First-principles data

formula & case & method & remark & initial-state chemical shift of the O 1s binding energy from its mean in the defect-free film [eV] & change in the atom's initial-state O 1s binding energy on introducing the defect [eV] \\
\hline
amorphous InGaZnO4 (cooled at 3 K/ps) & O atom (bonded to 2 In and 1 Zn; 3.43 Å from the defect) at interstitial H (charge +1; as a hydroxyl; nearest metals In at 2.6 Å, Zn at 2.6 Å, In at 2.6 Å, Ga at 2.7 Å and Zn at 2.9 Å) & r²SCAN & not checked against measurements; a learned potential made the glass; includes a lasting rearrangement of the glass; without the cell's charged background, about 0.2 eV higher per unit of positive charge; with the core hole its sign may differ & -0.51 & 0.05 \\